Computed values

At the HSE06 ΔSCF on r²SCAN+rVV10 geometries level, a C atom (bonded to 3 H and O) of intact adsorbed Hf(MeCp)2Me(OMe) on hydroxylated monoclinic ZrO2(-111), with 4.5 bridging OH per nm² (coverage 0.75 per nm²) (remark: its lab check passed, but had no case like this) shows an E_B(C 1s) (adsorbate-free surface E_vac = 0, calibrated to one experimental line) of 290.76 eV. According to r²SCAN+rVV10, the ligand transfer Cl* + Zn(CH3)2 → CH3* + ZnCl(CH3), which hands CH3 to a top Ni atom (originally bonded to 5 Cl) on (10-14) NiCl2 surface (simulation cell with a 1.44 nm² cross-section parallel to the surface) (remark: its electronic state is in doubt; the product has a lower form) has a r(C–Ni) for the newly formed bond, product of 1.96 Å. At the HSE06 ΔSCF on r²SCAN+rVV10 geometries level, a C atom (in C6H16NSi; bonded to 3 H and C; one of 4 alike) of reacted SiH3(NiPr2) (split into C6H16NSi (on Ga and O) and H (on Ga)) on clean (010) surface of β-Ga2O3 (coverage = 0.73/nm2) (remark: its lab check passed, but had no case like this; the surface is metastable, as it has a lower form; other products may be lower) shows an E_B(C 1s) (adsorbate-free surface E_vac = 0, calibrated to one experimental line) of 290.81 eV. According to rev-vdW-DF2 on r²SCAN+rVV10 geometries, the reaction Si-N + H2S → Si-SH + H-N of one molecule with one Si-N bond in amorphous Si40O40N18C10H14 cell representing SiOCN with 11 at.% H (one site chosen for a low-lying product: 1.75 Å bond, attacked Si with 2 O and 2 N neighbors, leaving N with 3 Si neighbors, angles to the bond 125° and 126°) (remark: barely checked against measurements; the glass is a bond-switching model; probably about 0.2 eV too low, to judge by coupled cluster on molecules) has an energy of the activated complex relative to the free gas and the bare glass of 1.09 eV and an energy barrier relative to the most stable pre-reaction complex at the bond of 1.64 eV.